Calculated properties

[PBE0-D3(BJ)//ωB97X-D3(BJ)] gas-phase ion-pair formation e⁻ + TePh2 → TePh⁻ + Ph⁺ + e⁻ (remark: not checked against measurements): 0 K thermochemical threshold energy = 8.85 eV
[harmonic transition-state theory on r2SCAN+rVV10//rev-vdW-DF2] Ti(CH₃)Cl₃* → TiCl₃* + CH₃* step on Si-terminated C54 TiSi₂(111) at an Ti pre-coverage of 17.6 nm⁻², surface cell area 1.36 nm² (remark: the same calculation in rev-vdW-DF2 missed its lab check on clean surfaces' barriers; the program warned about an electronic state; it may split as it lands; may be too fast, as any rise to the separated fragments isn't counted): log10 of the rate constant of the forward reaction in s⁻¹ at 200 °C = 5.2, log10 of the rate constant of the forward reaction in s⁻¹ at 300 °C = 6.6, log10 of the rate constant of the forward reaction in s⁻¹ at 400 °C = 7.6
[HSE06] fluorine substituting for oxygen in amorphous gallium zinc oxide with Ga:Zn = 1:2, site-averaged, EF at the CBM, relative to ½F₂ and ½O₂ (remark: a learned potential made the glass; not checked against measurements): charged-state formation energy (q = +1) = -0.47 eV
[r²SCAN] amorphous In₂O₃ (a-In₂O₃), O atom (bonded to 4 In; 2.83 Å from the defect) at interstitial H (charge +1; as a hydroxyl; nearest metals In at 2.6 Å, In at 2.7 Å, In at 2.8 Å, In at 2.9 Å and In at 2.9 Å) (remark: not checked against measurements; a learned potential made the glass; without the cell's charged background, about 0.2 eV higher per unit of positive charge; with the core hole its sign may differ): initial-state oxygen 1s core-electron binding energy minus its mean value in the film without defects = 0.38 eV, initial-state O 1s core-level shift (CLS) from the same atom's binding energy in the pristine structure = 0.11 eV
[PBEsol on r2SCAN+rVV10 geometries] unsupported (01-11) film of hexagonal (P-3m1) La₂O₃, 6 cation layers thick, 1 substitutions of 2 N for 3 O on each face per 55 Å² cell, 2×1 supercell, hkl referred to 3.9 × 3.9 × 6.1 Å (remark: not checked against measurements): surface formation energy (mean of both faces, relative to the crystal and free NH3 and H2O at 0 K) = 2.66 J m⁻², energy relative to the bulk hexagonal (P-3m1) phase and free NH3 and H2O at 0 K = 758.2 meV per cation, E_sub per 2 N replacing 3 O (bare film reference, NH₃ source, H₂O by-product, negative if favorable) = 6.638 eV, absolute difference in E_vac between the top and bottom surfaces = 0.00 eV
[PW6B95-D3(BJ)//ωB97X-D3(BJ)] reaction of Ta(CH₃O)Br₄ with CH₃OH to form Ta(CH₃O)₂Br₃ and HBr in the gas phase (remark: the same calculation in ωB97M-V missed its lab check on transition metals' reaction enthalpies): ΔHr(T = 298 K) = -29.7 kJ/mol
[DD-r2SCAN] C-type yttria, complex formed by substitutional hafnium on the yttrium site and substitutional germanium on the yttrium site, minimum-energy configuration at every charge state (remark: the supercell may bias an open shell's anisotropy; not checked against measurements): lowest principal value of the elastic dipole tensor for q = -1, EF = E_VBM (positive = expansive) = -6.7 eV, intermediate principal value of the elastic dipole tensor (positive = expansive) for charge state -1, Fermi level at the VBM = 2.6 eV, largest principal elastic dipole component, q = -1, Fermi level referenced to and set at the VBM (positive sign for lattice dilation) = 4.7 eV
[HSE06] corundum (aluminum oxide), complex formed by substitutional hafnium on the aluminum site and substitutional fluorine on the oxygen site, charge -1, spin 1/2, about C1 symmetry, nucleus: Al with 1 F at 1.76 Å and 5 O at 1.93 to 2.01 Å, 3.01 Å from the atom with the most spin (remark: the isotropic part lacks core polarization): principal ²⁷Al hyperfine coupling of smallest magnitude = 60.8 MHz, aluminum-27 A-tensor principal value ranked second by magnitude = 61.5 MHz, ²⁷Al principal hyperfine constant Aii (largest in magnitude) = 79.3 MHz
[r2SCAN+rVV10] Ru(0001) (clean), band of the skeletal bend at CH bonded to two C and Ru (mixed with the bend of CH bonded to two C and Ru; the highest in wavenumber of 4 such; 2 modes per cell) at the reacting site after the step RuCp2 → C10H9Ru* + H* (RuCp2 dissociates at a C-H bond of a ring), cell area 1.0 nm² (remark: the product may have lower forms): proportion of the band due to the named motion = 40 %
[PBE0-D3(BJ)//ωB97X-D3(BJ)] reactant complex of the gas-phase protolysis Cu(hfac)(vtms) + CH3OH → Cu(CH3O)(vtms) + Hhfac, singlet; Hhfac: hexafluoroacetylacetone (enol), hfac: hexafluoroacetylacetonate, vtms: vinyltrimethylsilane, SiC5H12 (remark: not checked against measurements): enthalpy relative to the separated reactants at 298 K = -27.9 kJ/mol
[HSE06-D3(BJ)//r2SCAN+rVV10 with a ωB97M-V cluster correction] amorphous SiO₂ with a free OH density of 1.4 nm⁻², etch step (*O)3Si(OH) + HF(g) → (*O)2SiF(OH) + *OH (HF breaking the Si-O back bond), scission of the 1.66 Å bond at the Si with starting Si-O bonds of 1.62, 1.63, 1.65 and 1.66 Å, in-plane cell area 1.45 nm² (remark: not checked against measurements; one patch of a glass that a learned potential made; one site of one small amorphous model; the surface is metastable, as it has a lower form): adsorption energy E_ads before reaction (negative = exothermic) = -0.40 eV
[PBEsol] single Al adatom on Al(111) with a 3:1 Al:Mo mixed surface layer (remark: not checked against measurements; the added element's arrangement is assumed): Ed (hopping, easiest direction) = 0.548 eV, adatom–surface atom exchange barrier, Eex = 0.118 eV
[r2SCAN+rVV10] alpha-antimony(III) telluride, substitutional selenium on the tellurium site, site 3a, first coordination shell 6 × Sb, average site–Sb distance 3.17 Å: Bader charge of the Se atom in charge state 0 = -0.74 e
[PBEsol] polar orthorhombic (Pca21) HfO2 with Sn on 6.25% of the cation sites, (111) film at +2% biaxial strain, one quasi-random Hf30Sn2O64 cell, uniform polarization reversal with oxygen crossing the cation planes, through Pbcm (remark: not checked against measurements): switching barrier Eb = 187.5 meV per formula unit, energy offset of the reversed-polarization state from the starting state, without dopant migration = 4.4 meV per formula unit, Ps = ΔP/2 along the c axis = 73.5 μC/cm²
[TASK on r2SCAN geometries] GaSb (F-43m) with Si on 3.12% of the Sb sites (5.5×10²⁰ cm⁻³), periodic array of neutral dopants, at the undoped r2SCAN+rVV10 lattice, no spin-orbit coupling (remark: not checked against measurements): VBM position above EF = 0.267 eV, EC − EF = 1.170 eV
[ωB97M-V//ωB97X-D3(BJ) (ωB97X-V for some structures)] gas-phase oxidative addition Ru(PhEt) + HBr → RuH(PhEt)Br, PhEt: ethylbenzene (remark: this method missed its lab check on transition metals' reaction enthalpies): ΔHr(T = 298 K) = -249.7 kJ/mol, molar Gibbs energy change on reaction at 100 °C and a pressure of 1 bar = -189.8 kJ/mol, molar Gibbs energy change on reaction at 200 °C and a pressure of 1 bar = -173.1 kJ/mol, molar Gibbs energy change on reaction at 300 °C and a pressure of 1 bar = -156.3 kJ/mol, molar Gibbs energy change on reaction at 400 °C and a pressure of 1 bar = -139.5 kJ/mol
[r2SCAN with half a core hole] amorphous multicomponent oxide with In, Ga and Zn cations in a mole ratio of 1:2:1, O atom (neighbours Ga at 1.82 Å (which has 4 O), In at 2.11 Å (5 O), In at 2.18 Å (5 O); 3.09 Å from the defect) at an O vacancy (charge 0; the missing O was bonded to 2 In and 1 Ga; nearest metals Zn at 1.5 Å, Ga at 1.8 Å, In at 2.2 Å, In at 2.4 Å and In at 3.7 Å) (remark: such values missed their lab check; a learned potential made the glass): O K-edge NEXAFS onset shift referenced to the same atom without the defect = -0.10 eV, shift in the center of gravity of the O K-edge absorption relative to the same atom without the defect = -0.02 eV
[RPBE//r2SCAN+rVV10] Ni (100) surface, no adsorbates, etch step NF3(g) → 2 F (each on 2 Ni) + NF (on 4 Ni) (NF3 breaking its N-F bond), 0.96 nm² surface cell (remark: not checked against measurements): E_ads before reaction (negative = bound) = 0.18 eV, ΔE from the separated reactants to the product = -5.09 eV
[LAK ΔSCF on r2SCAN geometries] amorphous gallium zinc oxide with an atomic Ga:Zn ratio of 1:1, nearest metal to an H on metal at an O vacancy holding one H (charge +1) (remark: not checked against measurements; a learned potential made the glass; without the cell's charged background, about 0.2 eV higher per unit of positive charge): average Ga 2p binding energy shift for 14 sites occupied by Ga, with respect to the Ga average in the defect-free film = 0.24 eV, minimum Ga 2p core-level shift (CLS) across 14 Ga sites, referenced to the mean Ga binding energy in the defect-free film = -0.18 eV, Ga 2p BE shift vs. the defect-free film's Ga mean (highest of 14 sites occupied by Ga) = 0.56 eV
[DD-r2SCAN] zinc-blende GaAs (F-43m), Ga on As's site next to N on As's site, in its lowest form at each charge (remark: the spin is unsure): relaxation volume ΔV_rel of the 0 charge state = -24.6 Å^3, lowest (most negative or least positive) strain derivative of the formation energy among defect orientations, (001) biaxial tension, q = 0 = 114 meV/%, upper bound over defect orientations of the formation energy change per unit tensile biaxial strain in the (001) plane, defect charge 0 = 141 meV/%, rate of change of the formation energy with uniaxial-stress tensile strain along [110], q = 0, lowest value over orientations = 31 meV/%, highest slope of formation energy vs. tensile strain among defect orientations, uniaxial stress along [110], charge 0 = 81 meV/%
[LAK on r2SCAN geometries] amorphous indium zinc oxide with an atomic In:Zn ratio of 1:1, H atom (of a hydroxyl; nearest O at 0.978 and 2.05 Å; its O has In at 2.26 Å (which has 5 O), In at 2.27 Å (6 O), In at 2.37 Å (6 O)) at interstitial H (charge +1; as a hydroxyl; nearest metals In at 2.6 Å, In at 2.7 Å, In at 2.7 Å, In at 2.8 Å and In at 2.9 Å) (remark: such values missed their lab check, which had only other elements; a learned potential made the glass): C_Q (e²qQ/h) of ²H = 0.258 MHz, electric-field-gradient (EFG) asymmetry η = 0.03
[HISS] AlAs (aluminum arsenide), hydrogen interstitial defect, μ_tot(q = 0) = 1 μB, μ_tot(q = -1) = 0 μB (remark: one charge is never the lowest (negative U); this method missed its lab check): acceptor ionization energy (0/-) = 0.65 eV, E_CBM - E(0/-) = 1.73 eV
[CCSD(T)//ωB97X-D3(BJ)] gas-phase ion-pair formation e⁻ + P(SiMe3)Cl2 → PCl2⁻ + SiMe3⁺ + e⁻ (remark: not checked against measurements): 0 K thermochemical threshold energy = 7.55 eV
[PBEsol (partly with r2SCAN force constants) + T-matrix and Boltzmann transport] wurtzite BeO (P63mc), Ga on Be's site, charge -1, no free-carrier scattering, 1e20 defects/cm³ (remark: the same calculation in r2SCAN missed its lab check on dopants that give free carriers; the defect's scattering is probably a little low): average phonon-defect scattering rate at 3 THz due to force-constant changes only = 8.2 ns⁻¹, average phonon-defect scattering rate at 4 THz due to force-constant changes only = 77 ns⁻¹, average phonon-defect scattering rate at 6 THz due to force-constant changes only = 160 ns⁻¹, average phonon-defect scattering rate at 8 THz due to force-constant changes only = 160 ns⁻¹, average phonon-defect scattering rate at 12 THz due to force-constant changes only = 160 ns⁻¹, average phonon-defect scattering rate at 16 THz due to force-constant changes only = 200 ns⁻¹